| formula | case | method | remark | result |
|---|---|---|---|---|
| amorphous SiO2 with 4.1 Si-CH3 per nm² | etch step (*O)3Si(CH3) + HF(g) + H2O(g) → (*O)2SiF(CH3) + *OH + H2O(g) (HF breaking the Si-O back bond, with H2O as the proton's relay), at the Si that starts bonded to O at 1.61, O at 1.64, O at 1.66 and C at 1.84 Å, whose 1.66 Å bond breaks, 1.45 nm² cell | RPBE//r2SCAN+rVV10 | not checked against measurements; one patch of a glass that a learned potential made; one site of one small amorphous model | energy of co-adsorption of both molecules prior to reaction (exothermic negative) -0.43 eV; rxn energy (sep. reactants → sep. products, best site found) -1.70 eV |
| (111) surface of silicon with one Cl atop every top-layer Si atom | etch step (*Si)3SiCl + H2O(g) + H2O(g) → (*Si)3Si(OH) + HCl(g) + H2O(g) (H2O replacing Cl, with a second H2O as the proton's relay), 1.15 nm² cell | RPBE//r2SCAN+rVV10 | not checked against measurements | E_ads of both molecules together before reaction (negative if bound) -0.09 eV; reaction energy from the separated reactants to the separated products 0.03 eV; reaction energy before product desorption, relative to the separated reactants -0.16 eV; energy change on desorption of both gaseous products 0.19 eV |